DFT results

| compound | symmetry | system | functional | frequency of the lowest Γ-point optical mode (negative values denote imaginary frequencies) [cm⁻¹] |
|---|---|---|---|---|
| In2Al3As3Bi2 | Imm2 | on the lattice of In2Al3As3Sb2 | r²SCAN | 19.47 |
| Sc2Se3 | C2/m | - | GGA-PBEsol | 92.81 |
| monoclinic GaBi3Se3Te3 | #6 | - | LDA | -44.40 |
| orthorhombic Ag2AsS3 | #44 | - | PET-OMat-S (machine-learned potential) | 40.66 |